Computed values

| Crystal | Space group | Case | Method | Vacuum work function [eV] |
|---|---|---|---|---|
| TiCoAs (010) | Pnma | film 3.7 angstroms in thickness | DFT (r2SCAN) | 4.4 |
| Hf$_2$Ni$_2$Zn$_3$ (100) | C2/m | film 8.2 angstroms in thickness | DFT (LDA) | 4.1 |